DFT results

1. Ge on In's site with added H near the interface of amorphous HfO2 on amorphous In2O3, 3.1 Å into the amorphous In2O3 from interface 1: r2SCAN (remark: one site in one model; the glass itself may hold the carrier; the same calculation in HSE06 missed its lab check) ε(+4/+2) − E_VBM, a-In2O3 0.56 eV